Calculated properties

At the HSEsol level, Ru<sub>2</sub>YbSi<sub>2</sub>(1 0 0) surface (I4/mmm) (6.2-Å-thick slab) shows a work function of 4.42 eV.
At the DFT (PBEsol) level, Mo substituting for Fe (next to 3 Co and 9 Ni) in Fe4Co3Ni9 (R-3m) (25% Mo) shows a density of electronic states g(E) within roughly 0.4 eV on either side of the Fermi level of 0.904 states/eV per atom, a spin polarization around the Fermi energy of -33.99 %, a net magnetic moment of the simulation cell (spin only) of 16.38 μB and a maximum spin magnetic moment on a single atom of 2.978 μB.
According to optB86b-vdW, In<sub>2</sub>Mg<sub>5</sub>Sr (Immm) has a density of electronic states g(E) within roughly 0.4 eV on either side of the Fermi level of 0.395 states/eV per atom.
At the r2SCAN+D4 level, a Cu<sub>i</sub>[0] center in LiFrPo (P4/nmm) (24-atom cell, chemical potentials of the pure elements) shows a defect formation enthalpy ΔH<sub>f</sub> of 3.46 eV.
According to hybrid DFT (HSE06), a V<sub>Al</sub>[0] center (site 2 of 2) in Al<sub>2</sub>PtBa (R3m) (calculated in a cell of 32 atoms) has a density of electronic states g(E) within roughly 0.4 eV on either side of the Fermi level of 0.542 states/eV per atom.
According to mBEEF, a sheet of Mo2SSeTe2 (C2/m) (2 layers) has an electron affinity of 3.62 eV.
As measured, undoped MgSiN2 (Pna21) has a band gap of 5.6 eV (X-ray emission and absorption). According to r2SCAN0, Re substituting for Mg in orthorhombic MgSiN2 (Pna21) (25% Re) (remark: doubtful) has a calculated largest gap near E<sub>F</sub> of 2.323 eV.
At the mTASK level, Mg<sub>2</sub>SrI<sub>6</sub> (C2/m) shows an orientationally averaged effective hole mass (harmonic average) of 1.053 m_e.
According to optB86b-vdW, the (001) surface of YS2 (P21/c) (7.7 Å film) has a calculated min. direct gap of 2.027 eV.
At the hybrid DFT (HSE06) level, a V<sub>Nb</sub>[0] center (site 3 of 3) in WNb<sub>5</sub>C<sub>2</sub>N<sub>4</sub> (Imm2) (24-atom cell, chemical potentials of the pure elements) (remark: doubtful: it includes the strain energy of another functional's geometry) shows a defect formation enthalpy ΔH<sub>f</sub> of 5.89 eV.
According to DFT (LDA), AlRh<sub>2</sub>Ti(1 0 0) surface (I4/mmm) (4.1-Å-thick slab) has a density of electronic states g(E) within roughly 0.2 eV on either side of the Fermi level of 0.816 states/eV per atom.
According to vdW-DF-cx, a V<sub>Sb</sub>[0] center (next to 5 Ag, 2 In and 2 Sn) in SnIn<sub>3</sub>Ag<sub>10</sub>Sb<sub>2</sub> (Pm) (32-atom cell, chemical potentials of the pure elements) (remark: doubtful: it includes the strain energy of another functional's geometry) has a defect formation enthalpy ΔH<sub>f</sub> of 1.05 eV.